Calculated properties

wurtzite gallium nitride, Ga vacancy next to a Sn-for-Ga substitution, charge -1, spin 1/2, about C1 symmetry, nucleus: Ga with 4 N at 1.92 to 1.96 Å, 1.92 Å from the atom with the most spin, the higher in isotropic coupling's size of 2 such / HSE06 / ⁶⁹Ga quadrupole coupling constant: 12.3 MHz / asymmetry of the EFG tensor: 0.44 / Voronoi spin population of the atom: -0.004 electrons / site-projected net spin of s character (PAW sphere): -0.006 electrons / site-projected net spin of p character (PAW sphere): -0.011 electrons / integrated d spin density inside the atomic PAW sphere: 0.009 electrons